## magnesium aluminate (#74)
HSE06 hybrid DFT results
remark: doubtful: it includes the strain energy of another functional's geometry
energy of formation: -3.1 eV per atom
expt.: MgAl2O4 (spinel, Fd-3m): formation enthalpy -3.4059 eV/atom (298 K, internally consistent dataset, optimised value)

## Fe7 Pt2 (#162)
EAM (force field) results
volume: 12 Å³ per atom